Computed values

With PET-OMat-S (machine-learned potential), we obtain for Nb at the Mo position (NbMo) in Ti2MoSi6 (C222, no. 21) (substituted fraction x = 1/4) a substitution energy of -0.04 eV.
Calculations on P at the O position (PO) (site 7 of 8) in MgZn7O8 (P3m1, no. 156) (substituted fraction x = 1/24) with PBEsol yield a substitution energy of 4.71 eV.
With PBEsol, we obtain for Zn at the Al position (ZnAl) (site 3 of 3) in GaAl3N4 (Pm, no. 6) (substituted fraction x = 1/12) a substitution energy of 4.55 eV.
Calculations on Ti substituting for Sc in C15 ScAl2 (Fd-3m) (1 in 8) with LDA (remark: doubtful: it includes the strain energy of another functional's geometry) yield a substitution energy of 0.64 eV.
With r2SCAN+rVV10, we obtain for Sn substituting for P in Au2PbP2 (Cmcm) (1 in 12) (remark: doubtful: it includes the strain energy of another functional's geometry) a substitution energy of 1.00 eV.
With PET-OMat-S (machine-learned potential), we obtain for N at the C position (NC) (next to 3 Si and 1 Ta) in TaSiC2 (P6_3mc, no. 186) (substituted fraction x = 1/16) a substitution energy of -1.34 eV.
Calculations on Si at the Al position (SiAl) in 2H-AuAlO2 (P6_3/mmc, no. 194) (substituted fraction x = 1/8) with PET-OMat-S (machine-learned potential) yield a substitution energy of 1.94 eV.
Calculations on Na at the Ca position (NaCa) (next to 1 Bi, 8 Ca and 4 In) in Ca4InBi (P4mm, no. 99) (substituted fraction x = 1/16) with PBE yield a substitution energy of 0.61 eV.